Si(100)-(2×1), with one H on each dimer atom, etch step (*Si)2(*SiH)SiF + HF(g) + H2O(g) → (*Si)(*SiH)SiF2 + *SiH + H2O(g) (HF breaking the Si-Si back bond, with H2O as the proton's relay), 1.18 nm² cell
functional: r²SCAN+rVV10
remark: the saddle covers only a later part of the step
Si-F distance at the transition state (a bond that the reaction forms): 1.66 Å
O-H distance at the transition state (a bond that the reaction forms): 0.99 Å
Si-H distance at the transition state (a bond that the reaction forms): 1.99 Å
F-H distance at the transition state (a bond that the reaction breaks): 1.60 Å
O-H distance at the transition state (a bond that the reaction breaks): 1.09 Å
Si-Si distance at the transition state (a bond that the reaction breaks): 3.04 Å

a-SiO₂ with 4.1 surface OH sites per nm², etch step (*O)SiF3 + CH2F2(g) → *OCH2F + SiF4(g) (CH2F2 breaking the last Si-O back bond; once the site has reacted with 2 HF), Si site with initial Si-F bond lengths of 1.56, 1.57 and 1.57 Å and Si-O of 1.60 Å, cleavage of the 1.60 Å bond, 1.45 nm² surface cell
functional: r²SCAN+rVV10
remark: one patch of a glass that a learned potential made; one site of one small amorphous model; the surface is metastable, as it has a lower form
Si-F distance at the transition state (a bond that the reaction forms): 1.68 Å
O-C distance at the transition state (a bond that the reaction forms): 2.38 Å
F-C distance at the transition state (a bond that the reaction breaks): 2.37 Å
Si-O distance at the transition state (a bond that the reaction breaks): 1.67 Å
lower bound on the transition state's imaginary frequency: 200 cm-1